Simulation summary

compound  symmetry  expt.  theory  calculated band gap [eV]
Tl2SnF6  P-3m1  -  DFT (PBE)  4.42
YO₂H  Pmn2₁, #31  -  hybrid DFT (HSE06)  6.44
Li₅SCl₃  P3m1, #156  -  hybrid DFT (HSE06)  5.00
LiPO₃  C222₁, #20  -  DD-RSH-CAM  11.27
BaMgSiSe4  Ama2  -  hybrid DFT (HSE06)  3.40
IrNiLaAs₂  P4/nmm, #129  -  DFT (r2SCAN)  0.00
Li4CuNBr2  Immm  -  hybrid DFT (HSE06)  2.43
GaLiAsCl₇  P6₃mc, #186  -  hybrid DFT (HSE06)  5.05
Zr₃N₄  P6₃, #173  Zr3N4 (cubic (c-Zr3N4), I-43d): band gap 1.6 eV  DFT (PBE)  1.69
Mn₂CuSrO₆  C2/m, #12  -  DFT (r2SCAN)  1.37
Ru₂SrGe₂  Fddd, #70  -  DFT (r2SCAN)  0.00
ZrCdSr₂O₅  Ima2, #46  -  hybrid DFT (HSE06)  3.78
Mg₃P₂  P3̄m1, #164  Mg3P2 (Ia-3): band gap 1.6 eV (approximate value)  hybrid DFT (HSE06)  1.84
TlCs₃Cl₆  R3̄c, #167  -  DD-RSH-CAM with spin-orbit coupling  6.00
GaNa₅O₄  Pmmn, #59  -  hybrid DFT (HSE06)  3.92
Fe₇Mn₂Li₇O₁₆  P1, #1  -  DFT (r2SCAN)  1.38
WCoMg₂O₆  R3, #146  -  r2SCAN+U  2.77
AlBe₂Ni₅  P4/mmm, #123  -  DFT (r2SCAN)  0.00
LaAcMo2N6  R3  -  hybrid DFT (HSE06)  1.95
PbCdNa₂  P6₃/mmc, #194  -  DFT (r2SCAN)  0.00
V₂FeO₆  P4₂/mnm, #136  -  DFT (r2SCAN)  0.33
TlCs₂SbCl₆  C2/m, #12  -  hybrid DFT (HSE06)  2.40
HgC2H6  P21/c  -  hybrid DFT (HSE06)  5.05
ZnKP  P6₃/mmc, #194  -  evGW0  2.06